DFT (r2SCAN) gives Cd4MgS4Te [Imm2] a ΘD (elastic) of 213.8 K.
DFT (PBEsol) predicts that TiNb3Co2Si4 [C2] has a ΘD (elastic) of 603.5 K.
hybrid DFT (HSE06) predicts that Ba3O [Cmme] has a ΘD (elastic) of 111.0 K.
DFT (r2SCAN) predicts that AlLa4SbSe2 [#10] has a ΘD (elastic) of 238.4 K.
DFT (PBEsol) gives LiAgBa2Te2F2 [#115] a ΘD (elastic) of 224.6 K.
DFT (PBEsol) predicts that YBaSe2F [#123] has a ΘD (elastic) of 285.6 K.
DFT (PBEsol) predicts that Al4Cu2Rh [#65] has a ΘD (elastic) of 530.7 K.
DFT (PBEsol) predicts that Pb2BeSnTe4 [P2/m] has a ΘD (elastic) of 192.7 K.